Simulation summary

α-cristobalite SiO2(101) with 4.9 single silanols per nm², surface O atom (bonded to Si, and to In of the adsorbate; 0.4 Å below the adsorbate-free surface's top heavy atom) beside the adsorbed product of the step In-O-H* + HfCl4 → In-O-HfCl3* + HCl (earlier: InMe3 binds at O-H and loses Me as CH4, then H2O replaces the grafted group's Me with OH, releasing CH4 (twice)), coverage 0.61 per nm² by r2SCAN on r2SCAN+rVV10 geometries (remark: the product may have lower forms) -> Bader charge of O (ground state) -1.46 e, Bader charge of O (with the core hole, counting its charge) -0.83 e
baddeleyite (zirconia), Oᵢ-Oᵢ associate, charge +2 by DFT-r2SCAN -> Bader charge of O (one atom 0.5 Å from the defect's centre) -0.70 e, Bader charge of O (one atom 1.9 Å from the defect's centre, the lower in value of 2 sorts there) -0.70 e, Bader charge of O (one atom 1.9 Å from the defect's centre, the higher in value of 2 sorts there) -0.17 e, Bader charge of Zr (mean over 2 atoms 2.2 Å from the defect's centre) 2.65 e, Bader charge of O (one atom 2.6 Å from the defect's centre) -1.35 e, Bader charge of O (one atom 2.7 Å from the defect's centre) -0.69 e
amorphous InGaZnO4 with 6.9 OH per nm², surface O atom (bonded to Zn and Ga, and to O of the adsorbate; 0.6 Å below the adsorbate-free surface's top heavy atom) beside intact adsorbed O3, coverage 0.86 per nm² by r2SCAN on r2SCAN+rVV10 geometries (remark: one small patch, and a learned potential made the glass; the surface is metastable, as it has a lower form; a bond of the surface opens; less sure, as electrons probably drifted into a level that the hole pulls down) -> Bader charge of O (with the core hole, counting its charge) -0.45 e
bare α-Al2O3(0001), surface O atom (bonded to 2 Al, and to Si of the adsorbate; 0.2 Å above the adsorbate-free surface's top heavy atom) beside reacted Si2H6 (split into H5Si2 (on O) and H (on Al)), coverage 0.73 per nm² by r2SCAN on r2SCAN+rVV10 geometries (remark: other products may be lower) -> Bader charge of O (ground state) -1.68 e, Bader charge of O (with the core hole, counting its charge) -0.98 e
monoclinic hafnium oxide [P2₁/c, #14], Oᵢ, charge -2 by DFT-r2SCAN -> Bader charge of O (mean over 2 atoms 2.6 Å from the defect's centre) -1.35 e, Bader charge of O (one atom 2.7 Å from the defect's centre) -1.29 e, Bader charge of O (one atom 2.9 Å from the defect's centre) -1.36 e, Bader charge of O (one atom 3.0 Å from the defect's centre) -1.36 e, Bader charge of O (one atom 3.1 Å from the defect's centre) -1.35 e, Bader charge of Hf (one atom 3.2 Å from the defect's centre) 2.65 e
(2×1)-reconstructed Si(100) surface with one Si–OH and one Si–H per dimer, all Si–OH on the same side of the row, surface O atom (bonded to H and Si, and to Ta of the adsorbate; 0.1 Å above the adsorbate-free surface's top heavy atom) beside intact adsorbed Ta(NMe2)5, coverage 0.85 per nm² by r2SCAN on r2SCAN+rVV10 geometries -> Bader charge of O (ground state) -1.47 e, Bader charge of O (with the core hole, counting its charge) -0.92 e
Ru(0001) with one hcp-bound O atom per four top-layer Ru atoms (2×2 periodicity), surface O atom (bonded to H and 2 Ru; 0.5 Å above the adsorbate-free surface's top heavy atom) beside the adsorbed product of the step H2S → SH* + H* (H2S dissociates at a bond to H), coverage 0.99 per nm² by r2SCAN on r2SCAN+rVV10 geometries (remark: the product may have lower forms) -> Bader charge of O (ground state) -1.11 e, Bader charge of O (with the core hole, counting its charge) -0.81 e
Ge (germanium), B_{Ge}-Oᵢ associate, at the measured lattice, charge -1, atom: O with 1 B at 1.37 Å and 1 Ge at 1.79 Å, part of the defect by DFT-r2SCAN -> Bader charge of O (ground state) -1.47 e
adsorbate-free Mo(110), O atom (in C4O4W; bonded to C, and to 2 Mo of the surface) of the adsorbed product of the step W(CO)5* → W(CO)4* + CO* (earlier: W(CO)6 dissociates at its bond to CO), coverage 0.89 per nm² by r2SCAN on r2SCAN+rVV10 geometries (remark: the product may have lower forms) -> Bader charge of O (ground state) -1.13 e, Bader charge of O (with the core hole, counting its charge) -0.75 e, adsorbate's gain of Bader electrons with the core hole (which overstates the charge transfer) 0.83
rutile titanium dioxide [P4₂/mnm, #136], Hᵢ, charge +1, atom: O with 1 H at 0.98 Å and 3 Ti at 2.11 to 2.13 Å, 1.0 Å from the defect by DFT-r2SCAN -> Bader charge of O (ground state) -1.32 e, change in the Bader charge of O (from the perfect crystal) -0.15 e
(0001)-oriented hexagonal La₂O₃ with a hydroxylated surface carrying 10.0 OH sites per nm², surface O atom (bonded to 4 La; 2.4 Å below the surface's top heavy atom; one of 5 alike) by r2SCAN on r2SCAN+rVV10 geometries (remark: one of several forms of this termination; the surface is metastable, as it has a lower form) -> Bader charge of O (ground state) -1.36 e, range of the initial-state O 1s shifts over the like atoms (highest less lowest) 0.25 eV
ZnO (zinc oxide), Au_{Zn}, charge -1 by DFT-r2SCAN -> Bader charge of O (mean over 2 atoms 2.1 Å from the defect's centre) -1.15 e, Bader charge of O (mean over 2 atoms 2.7 Å from the defect's centre) -1.25 e, Bader charge of Zn (one atom 2.7 Å from the defect's centre) 1.27 e, Bader charge of Zn (mean over 3 atoms 2.8 Å from the defect's centre) 1.27 e, Bader charge of O (one atom 3.0 Å from the defect's centre) -1.26 e, Bader charge of O (one atom 3.1 Å from the defect's centre) -1.27 e